formula & space group & system & functional & remark & result \\
\hline
L12 trinickel silicide & - & - & PBEsol+DMFT & - & largest lasting moment of a d shell in the paramagnet 0.074 μB; largest instantaneous moment of a d shell 1.002 μB \\
monoclinic Sr2TaNb4CO8 & No. 5 & far pair & PBEsol & doubtful & interaction energy of the pair (negative for attraction) 0.074 eV \\
rhombohedral ScZn2SbO6 & No. 146 & neutral native O interstitial (O_{i}), 40-atom cell, from the pure elements & MS1 & doubtful: it includes the strain energy of another functional's geometry & formation energy 1.90 eV \\
monoclinic Sn3Se4 & No. 12 & - & PBEsol & - & volume 27.3 Å³ per atom \\
tetragonal Pb2CdSnTe4 & No. 99 & (1 1 0)-oriented surface, 15.8 Å film & HSE06 & doubtful & electron affinity 4.10 eV \\
hexagonal Co3NiCu2 & No. 187 & (11-20)-oriented surface, 3.7 Å film & HSE06 & - & net magnetic moment 1.18 μB per atom \\
triclinic MgMnVP2O8F2 & No. 2 & neutral O vacancy (Vac_{O}) (site 3 of 4), 30-atom cell & CAM-B3LYP & doubtful & calculated widest gap near the Fermi level 3.013 eV \\
orthorhombic Pb4Si4Ge5C3 & No. 44 & - & r2SCAN & - & density 6.507 g/cm³; mean distance to the nearest neighbour 2.130 Å; lattice constant a 7.142 Å; lattice constant b 8.277 Å; lattice constant c 11.57 Å; mean distance from Ge to its 4 nearest neighbours 2.463 Å \\